Simulation summary

rev-vdW-DF2 run on NiI adsorbed on the Si-terminated NiSi2(111) surface (remark: this method missed its lab check) finished: formation energy (reference species: Ni(s), HI(g), H2(g)) = -1.73 eV
r2SCAN run on Au (space group Fm-3m), freestanding 1.43-nm-thick (111)-oriented thin film, 6 monolayers finished: density of states at the Fermi level = 0.281 states/(eV atom)
ωB97M-V//ωB97X-D3(BJ) run on the gas-phase dissociative ionization e⁻ + BMe2(OtBu) → BMe2 + OtBu⁺ (rearranged) + 2 e⁻ (remark: not checked against measurements) finished: minimum energy thermochemically required for the reaction at 0 K = 11.65 eV
optB88-vdW on rev-vdW-DF2 geometries run on pristine W(110), ordered monolayer of the sulfonic acid C4H10O3S (R-SO3H → RSO3* + ½ H2, R = butyl), coverage 4.72 molecules nm⁻², 1 per surface cell (remark: not checked against measurements) finished: ΔE_rxn per molecule (vs uncoated surface + gas, negative if favourable) = -2.96 eV
RPBE on r2SCAN geometries run on RhAl (space group Pm-3m), titanium on an aluminum site at an antiphase domain boundary lying on (110), 1/2[1-11] translation, with the structure then moved off ideal parallel to the fault plane (remark: not checked against measurements) finished: segregation energy at the site closest to the fault plane (negative = bound) = -0.300 eV
optB88-vdW//rev-vdW-DF2 run on the reaction Ru(Me-amd)2(CO)2* + H* → Ru(Me-amd)(CO)2* + HMe-amd* on Ru(10-15), HMe-amd: N,N'-dimethylacetamidine, Me-amd: N,N'-dimethylacetamidinate (remark: the same calculation in rev-vdW-DF2 missed its lab check; a lower path, on which other bonds change too, may exist; only an estimate, as no saddle converged; further bonds break past the saddle) finished: activation energy relative to the separately adsorbed reactants = 1.18 eV
RPBE run on substitution of Si by S at the coincidence interface formed by the Si-terminated (111) surface of CoSi2 and the N-terminated (0001) surface of WC-type TaN, one impurity atom per 0.86 nm², near-coincidence match of 7:12 surface cells, in-plane rotation 10.9°, misfit accommodated by straining TaN -2.2% and -2.2% (remark: the same calculation in r2SCAN missed its lab check; an idealized interface, with no sites tried inside the TaN; a lower structure may exist; the clean interface may be only metastable; the conductor would break within itself first; the fracture surfaces are metastable) finished: solute-induced change in the work of separation per solute atom in the Rice-Wang model, solute on the CoSi2 side after fracture (negative = embrittling) = -1.30 eV
r2SCAN run on amorphous In-Ga-Zn-O (In:Ga:Zn = 1:3:6), Ga atom (neighbours O at 1.92, 1.92, 1.94, 1.95 and 1.97 Å; nearest metal Ga at 2.84 Å; 4.21 Å from the defect) at an O vacancy (charge +1; the missing O was bonded to 1 Ga and 3 Zn; nearest metals Ga at 1.6 Å, Zn at 2.0 Å, Zn at 2.0 Å, Zn at 2.6 Å and Zn at 3.5 Å) (remark: not checked against measurements; a learned potential made the glass; this method's Ga and In couplings were 30 to 70% too small in two measured radicals; the isotropic part lacks core polarization; this form is never the stable one in HSE06) finished: isotropic component of the ⁶⁹Ga hyperfine coupling tensor = 46.5 MHz, ⁶⁹Ga hyperfine tensor principal component with the smallest absolute value = 43.8 MHz, principal value of A(⁶⁹Ga) with the second-largest magnitude = 44.6 MHz, gallium-69 principal hyperfine parameter A of largest magnitude = 51.3 MHz
RPBE run on the Σ9 (221)[1-10] symmetric tilt grain boundary in CsCl-type RuAl (remark: not checked against measurements) finished: work of separation, W_sep = 3.46 J/m^2
r2SCAN ΔSCF run on monoclinic HfO2(010) between TiN(001) electrodes with 3.7 more O per nm², O atom (bonded to 4 Hf at 2.15 to 2.40 Å; 4.3 Å into the monoclinic HfO2(010) from the electrode's outer plane) in a stack (remark: atoms' shifts narrowly missed their lab check; one small model of the interface; the shift's zero is unsure by a few tenths of an eV) finished: ΔBE(O 1s) vs. the mean in monoclinic HfO2(010) at 3–5.5 Å from the metal = 0.25 eV
r2SCAN-D4//PBE0-D3(BJ) run on the gas-phase reaction In(OiPr) → In + OiPr (remark: not checked against measurements; spin-orbit coupling is treated only roughly) finished: BDE at 298 K = 327.8 kJ/mol
r2SCAN molecular dynamics run on α-cristobalite SiO2(101) with 4.9 single silanols per nm², recoil ejection of OH from the surface, 7.357 eV of recoil energy imparted along the outward normal to the entire OH moiety, attached via 1 O–Si bond with its O lying 0.18 Å beneath the topmost atom, 1.63 nm² simulation cell, 0 K, single run finished: perpendicular kinetic energy E_⊥ of OH at 6.15 fs = 5.58 eV, perpendicular kinetic energy E_⊥ of OH at 13.55 fs = 3.34 eV, perpendicular kinetic energy E_⊥ of OH at 22.46 fs = 1.82 eV, perpendicular kinetic energy E_⊥ of OH at 35.96 fs = 1.00 eV, perpendicular kinetic energy E_⊥ of OH at 50.96 fs = 0.68 eV, perpendicular kinetic energy E_⊥ of OH at 70.46 fs = 0.50 eV